{"compound": "clean β-Si3N4(0001) surface", "system": "F atom (bonded to N; one of 3 alike) of intact adsorbed NF3, areal coverage of 0.67 per square nanometer", "method": "r2SCAN ΔSCF on r2SCAN+rVV10 geometries", "remark": "not checked against measurements; the surface is metastable, as it has a lower form; at best metastable, as a reacted form is lower", "initial-state contribution to the F 1s core-level shift relative to F bonded to N in gas-phase NF3 [eV]": 1.58}
{"compound": "β-phase Ga2O3 (010) facet with a hydroxyl layer of 5.8 terminally bound and 5.8 bridge-bonded OH per nm²", "system": "surface O atom (bonded to 2 Ga, and to Si of the adsorbate; 0.6 Å below the adsorbate-free surface's top heavy atom) beside the adsorbed product of the step O-H* + Si2Cl6 → O-Si(SiCl3)Cl2* + HCl (SiCl3 = trichlorosilyl), areal coverage of 0.73 per square nanometer", "method": "PBEsol ΔSCF on r2SCAN+rVV10 geometries", "remark": "its lab check passed, but had no case like this; the product may have lower forms", "E_B(O 1s) (adsorbate-free surface E_vac = 0, calibrated to one experimental line) [eV]": 536.29, "O 1s BE shift from the substrate signal [eV]": 0.52}
{"compound": "rhombohedral LaAlO3", "space_group": "R-3c", "system": "silver interstitial defect", "method": "DD-RSH-CAM", "remark": "the guest may have taken a host atom's site", "r_min(Ag–O), charge state q = -1 [Å]": 2.26}
{"compound": "initially clean Ir(100) after adsorption of 13.6 Cl atoms per nm²", "system": "A = 1.18 nm² per surface cell", "method": "r2SCAN+rVV10", "remark": "a rebuilt layer, which a real surface needn't reach; from a provisional projection", "average Cl–Ir ICOHP of added Cl bonded to 2 Ir [eV]": -2.53, "ICOBI_avg (Cl–Ir) for added Cl with 2 Cl–Ir bonds": 0.38}
{"compound": "O_i in a-Ga-Zn-O (Ga:Zn = 5:1)", "system": "avg. over sites", "method": "DD-PBE0 + transition-state theory with r2SCAN prefactors", "remark": "a learned potential made the glass; not checked against measurements; a lower hop is often missed", "log10 k_hop for the excess oxide ion by its lowest-barrier hop, k in s⁻¹, q = -2, 100 °C": -1.2, "log10 k_hop for the excess oxide ion by its lowest-barrier hop, k in s⁻¹, q = -2, 250 °C": 3.0, "log10 k_hop for the excess oxide ion by its lowest-barrier hop, k in s⁻¹, q = -2, 400 °C": 5.3}
{"compound": "surface reaction Ni(tmeda)Cl2(a) + AlCl3(a) → Ni(tmeda)Cl(a) + AlCl4(a) on a slab of Al-terminated Ni2Al3(10-11)", "system": "tmeda: tetramethylethylenediamine", "method": "rev-vdW-DF2", "remark": "this method puts whole depositions too far uphill", "reaction energy relative to isolated adsorbed species, without coadsorbate interactions [eV]": 0.16}
{"compound": "reaction Rh(hfac)(CO)2* + O* → Rh(CO)2* + CF3C(O)2CHC(CF3)O* on Rh(111)", "system": "hfac: hexafluoroacetylacetonate", "method": "harmonic transition-state theory on rev-vdW-DF2", "remark": "this method missed its lab check on barriers; a ligand is bound by another atom than usual; the saddle is only one stage's, and another may be higher; DFT didn't follow the whole path", "log10 of the reverse rate constant in s⁻¹ at 300 °C, per site at unit coverages": 9.7}
{"compound": "Si0.5Ge0.5(100)(2×1) surface with one hydrogen atom bonded to each end of every dimer", "system": "surface Si atom (bonded to Si and 2 Ge, and to Si of the adsorbate; 0.1 Å below the adsorbate-free surface's top heavy atom) beside the adsorbed product of the step Si-H* + Si2Cl6 → Si-Si(SiCl3)Cl2* + HCl (SiCl3 = trichlorosilyl), areal coverage of 0.82 per square nanometer", "method": "r2SCAN on r2SCAN+rVV10 geometries", "remark": "one random arrangement of the alloy; the product may have lower forms", "Si Bader charge (ground state) [e]": 0.33, "Bader charge on core-ionised Si, counting the hole's positive charge [e]": -1.05}
{"compound": "reaction chd* → cyclo[CH2CHCHCHCHCH]* + H* on Ru(0001) precovered with 11.8 H per nm²", "system": "1.02 nm² cell, chd: 1,3-cyclohexadiene", "method": "harmonic transition-state theory on RPBE//rev-vdW-DF2", "remark": "any barrier to entering the layer is left out; may be too fast, as any rise to the separated fragments isn't counted", "log10(s_r) at 300 °C, with s_r the reactive sticking coefficient without blocking by the layer": -8.8}
{"compound": "V_Si-2H complex near the Si3N4/Si(001) interface", "system": "located in Si, interface 1 at a distance of 1.2 Å", "method": "HISS", "remark": "one site in one model; includes a wider rearrangement of the stack; the carrier is trapped on other atoms nearby; not checked against measurements", "E_b relative to 2 free H atoms (positive if bound), at fixed charge q = -1 [eV]": 5.26, "E_b relative to 2 free H atoms (positive if bound), at fixed charge q = -2 [eV]": 4.77, "E_b relative to 2 isolated H atoms (E_b > 0 if bound), E_F at midgap of Si [eV]": 6.74, "E_b relative to 2 isolated H atoms (E_b > 0 if bound), E_F at the conduction band minimum of Si [eV]": 5.99}
{"compound": "IrO2", "space_group": "P42/mnm", "system": "silver interstitial defect", "method": "r²SCAN", "QTAIM atomic charge q(Ag) [e]": 0.71, "atomic magnetic moment of silver [Bohr magnetons]": 0, "Ω_rel [Å^3]": 13.0, "shortest silver-oxygen distance [Å]": 2.16, "shortest silver-iridium distance [Å]": 2.53}
{"compound": "metal-ferroelectric-metal stack of (111)-oriented Pca2_1 Hf0.5Zr0.5O2 and Pt(111) electrodes at zero bias", "system": "6 cation planes thick, ordered alloy, fcc Pt strained to fit the film, abrupt single-domain model, polarization counted from cubic fluorite, polarized from bottom to top, with one O vacancy just under cation plane 6 from the bottom (by its place in the cubic fluorite), on a site that is threefold in the bulk, one per 45 Å², neutral cell, planes counted from the interface that the polarization points away from", "method": "r2SCAN+rVV10", "remark": "not checked against measurements; an electrode reconstructed; the vacancy moved to another sort of site, and these values are for that one", "change in band position relative to the Fermi level in cation plane 1 on introducing the defect [eV]": -0.04, "change in band position relative to the Fermi level in cation plane 2 on introducing the defect [eV]": -0.06, "change in band position relative to the Fermi level in cation plane 3 on introducing the defect [eV]": -0.09, "change in band position relative to the Fermi level in cation plane 4 on introducing the defect [eV]": -0.10, "change in band position relative to the Fermi level in cation plane 5 on introducing the defect [eV]": -0.13, "change in band position relative to the Fermi level in cation plane 6 on introducing the defect [eV]": -0.07}
{"compound": "hydroxylated bixbyite In2O3(111), with 3.4 bridging OH per nm²", "system": "reaction O-H* + Ti(OiPr)4 → O-Ti(OiPr)3* + iPrOH (first ligand exchange), 1.78 nm² cell", "method": "HSE06-D3(BJ)//r2SCAN+rVV10", "remark": "r2SCAN+rVV10 missed its lab check on barriers; a more strongly bound state lies off this path", "activation barrier from the adsorbed state [eV]": 0.41}
{"compound": "Hf", "space_group": "P63/mmc", "system": "substitutional sodium", "method": "r²SCAN", "remark": "not checked against measurements", "solution energy of Na relative to bulk Na [eV]": 1.96}
{"compound": "GeS2 (amorphous)", "system": "reaction Ge-S + NH3 → Ge-NH2 + H-S of one molecule with one Ge-S bond, one site chosen for a low-lying TS, d(Ge–S) = 2.14 Å, ∠Ge–S–Ge = 100°, 3 S on the attacked Ge, 2 Ge on the leaving S", "method": "PBE0-D3(BJ) on r2SCAN+rVV10 geometries", "remark": "the same calculation in r2SCAN+rVV10 missed its lab check on reaction energies; a learned potential made the glass; the attacked bond doesn't fully break", "ΔE_rxn (vs. free molecule + empty glass, negative = favourable) [eV]": -0.68}
{"compound": "Mo replacing Si at the Σ5 (310) symmetric tilt boundary about [001] in fluorite-structured NiSi2", "system": "solute coverage of one atom per 0.92 nm²", "method": "RPBE", "remark": "not checked against measurements; the solute relaxes over 1 Å off that site", "segregation energy from its most stable form, off the lattice sites beside an empty Si site, in bulk NiSi2 (negative if bound) (most stable site) [eV]": -0.62}